Task: estimate the PBEsol on HSE06 geometries result for the copper–magnesium complex (Cuᵢ–Mg_Al) in alpha-Al₂O₃ in R-3c, no. 167 (charge -1, spin 1/2, about C3 symmetry, nucleus: Mg with 6 O at 1.91 to 2.20 Å, part of the defect, 2.48 Å from the atom with the most spin) (remark: this charge is never the stable one).
Answer: quadrupole coupling eQVzz/h of ²⁵Mg 12.5 MHz and net spin on the atom (in its Voronoi cell) 0.001 electrons

Q: What does r2SCAN give for an O atom (bonded to 3 Ga; 2.62 Å from the defect) at an O vacancy holding one H (charge -1; as H on metal; the missing O was bonded to 1 In, 2 Ga and 1 Zn; nearest metals Ga at 1.7 Å, Zn at 2.1 Å, In at 2.3 Å, Ga at 2.6 Å and Ga at 3.4 Å) in a-InGaZnO (In:Ga:Zn = 1:4:1) (remark: not checked against measurements; a learned potential made the glass; metals trap two of the electrons, and in HSE06 such forms are almost never as stable as charge +1; includes a lasting rearrangement of the glass; without the cell's charged background, about 0.2 eV higher per unit of positive charge; with the core hole its sign may differ)?
A: The initial-state O 1s binding-energy shift (relative to its element's mean in the defect-free film) is -0.22 eV and the initial-state O 1s binding-energy shift (relative to the same atom without the defect) is 0.17 eV.

Task: estimate the r2SCAN ΔSCF on r2SCAN+rVV10 geometries result for an N atom (bonded to 2 C and Zr, and to Ta of the surface; N-C 1.47 Å, N-Zr 2.19 Å, N-surface Ta 2.31 Å) of intact adsorbed ZrCp(NMe2)3 on TaN(100) (cubic, clean, distorted) (coverage 0.65 per nm²) (remark: not checked against measurements; the thin slab distorts; the surface is metastable, as it has a lower form; the slab is probably too thin, so it may be 0.4 eV off).
Answer: core-level N 1s binding-energy shift (relative to N bonded to 2 C and Zr in gaseous ZrCp(NMe2)3, a mean over 3 such atoms, after adding the adsorbate-free surface's work function) 0.14 eV, initial-state part of the N 1s shift (relative to N bonded to 2 C and Zr in gaseous ZrCp(NMe2)3, a mean over 3 such atoms, after adding the adsorbate-free surface's work function) 2.14 eV and final-state (screening) part of the N 1s shift (relative to N bonded to 2 C and Zr in gaseous ZrCp(NMe2)3, a mean over 3 such atoms, after adding the adsorbate-free surface's work function) -2.00 eV

Task: estimate the r2SCAN ΔSCF on r2SCAN+rVV10 geometries result for a Ta atom (in C12H29N3Ta; bonded to 3 N, and to 2 O of the surface) of the adsorbed product of the step O-H* + Ta(NtBu)(NEt2)3 → O-Ta(NtBu)(NEt2)2* + HNEt2 on a-Ta₂O₅ with OH coverage of 4.7 nm⁻² (coverage 0.79 per nm²) (remark: its lab check passed, but had no case like this; one small patch, and a learned potential made the glass; the surface is metastable, as it has a lower form; the product may have lower forms; less sure for a transition metal in a compound).
Answer: core-level Ta 4f7/2 binding-energy shift (relative to the substrate's own line) -2.74 eV, initial-state part of the Ta 4f7/2 shift (relative to the substrate's own line) -2.78 eV and final-state (screening) part of the Ta 4f7/2 shift (relative to the substrate's own line) 0.04 eV

Task: estimate the HSE06-D3(BJ)//r2SCAN+rVV10 result for the ligand transfer F* + HCl → Cl* + HF, which hands Cl to a top Sc atom (originally bonded to 5 F) on 5-fold site on the ScF₃(100) surface (1.62 nm² cell) (remark: r2SCAN+rVV10 missed its lab check on barriers; a barrierless path may exist; a higher saddle may lie on the way; a lower path may exist; a more strongly bound state lies off this path; the saddle covers only a later part of the step; the saddle may be that of another motion).
Answer: overall barrier (largest rise from any state to a later one, desorption included) 0.98 eV

Task: estimate the r2SCAN result for brittle cleavage along a (111) sheet of Cu solutes occupying Ir lattice sites in Ir in Fm-3m, no. 225 (3.91 Cu per nm² or 1 per 4 primitive cells of the plane, neutral cell, cut between atomic planes 2.22 Å apart) (remark: not checked against measurements).
Answer: relaxed work of separation (both faces together) 4.93 J/m²

Q: What does r2SCAN give for layered hexagonal AlN co-doped with 16.7 cat% Mg and 16.7 cat% Si, held flat (clamped to the wurtzite phase's (0001) plane at -3% biaxial strain, one quasi-random Al32Mg8Si8N48 cell) (remark: not checked against measurements)?
A: The lattice constant a is 3.027 Å and the lattice constant c is 5.018 Å.

Task: estimate the RPBE result for diffusion of the pair of substitutional Cu and a vacancy on Si sites along the (112)[1-10] symmetric tilt grain boundary in C11b MoSi2 (remark: not checked against measurements).
Answer: segregation energy from the same defect in bulk MoSi2 (negative if bound) -1.89 eV

Task: estimate the ωB97X-D3(BJ) result for the transition state of the gas-phase ligand exchange WO2Cl2 + AlH(CH3)2 → WH(O)2Cl + Al(CH3)2Cl (singlet path, step 2 of 2).
Answer: W-Cl distance (bond that the reaction breaks) 2.63 Å, W-Cl Mayer bond order (bond that the reaction breaks) 0.41, Al-H distance (bond that the reaction breaks) 2.19 Å, Al-H Mayer bond order (bond that the reaction breaks) 0.11, W-H distance (bond that the reaction forms) 1.73 Å and W-H Mayer bond order (bond that the reaction forms) 0.82

Task: estimate the PBE0-D3(BJ)/SMD//B3LYP-D4 result for the Si–O bond-breaking reaction of SiF₃-OTi(OH)₃ (a molecular model of titanium silicate) with HF and H₃O⁺ acting together in water (3 further explicit waters, etchant at 1 mol/L, its parts already together, associative path) (remark: this method missed its lab check; the change with temperature is unreliable; the metal has fewer neighbors than in many solids, so may react far more easily than its film; the metal may hold too few waters; forms with a further bridge, which can be much lower, were left out).
Answer: log10 of the Eyring rate per bond in s⁻¹ (80 °C, 1 mol/L of preassociated etchant) 6.7

Q: What does r2SCAN+rVV10 on rev-vdW-DF2 geometries give for an ordered monolayer of the sulfonic acid C18H38O3S (R-SO3H → RSO3* + ½ H2, R = octadecyl) on bare Pt(111) substrate (5 molecules per nm², 1 per cell) (remark: not checked against measurements)?
A: The work function of the uncoated surface is 5.84 eV.

Q: What does HISS give for the zinc–germanium complex (Zn_Si–Ge_Si) in diamond cubic Si (net spin 2 μB at charge 0 and 1 μB at charge -1) (remark: the spin is unsure; such values missed their lab check)?
A: The emission width at 0 K (electron capture at charge 0) is 0.15 eV and the emission width at 0 K (hole capture at charge -1) is 0.14 eV.